Calculated properties

[r2SCAN meta-GGA] BAs in F-43m, In on B's site at the As core of the 30° Shockley partial, Burgers vector 1/6⟨112⟩, line along ⟨110⟩, glide plane (111), core structure: glide set, with its core atoms paired along the line, one defect per 13.5 Å of line: nearest-neighbour distance of In in the bulk, charge state 0 = 2.41 angstrom, Löwdin atomic charge on In in the bulk (q = 0) = 0.17 e, relaxation volume in the bulk, charge state 0 = 24.1 Å³
[r2SCAN meta-GGA] In_i in amorphous Ta₃N₅, net charge +1, mean of per-cell minimum-energy sites (remark: this method missed its lab check; a learned potential made the glass; charge or spin leaves the guest in some cells): minimum interatomic distance to In = 2.25 angstrom